Simulation summary

rocksalt KBr [Fm-3m]
functional: r²SCAN
atomisation energy per atom: 3.08 eV per atom
experiment: cohesive energy 3.08 eV per atom (NaCl type)

TiOBr [Pmmn]
functional: r²SCAN
atomisation energy per atom: 5.34 eV per atom

rhombohedral CsGeCl3 [R3m]
functional: r2SCAN+rVV10
atomisation energy per atom: 3.35 eV per atom

RbAuCl4 [C2/c]
functional: r2SCAN+rVV10
atomisation energy per atom: 2.83 eV per atom